Q: What does DFT-LDA give for cubic KRbHfCl6 (F-43m) (remark: doubtful: it includes the strain energy of another functional's geometry)?
A: The E_f is -2.12 eV per atom.

Task: estimate the DFT (PBE) result for tetragonal Fe3Co2Ni (P4/mmm).
Answer: E_f -0.01 eV per atom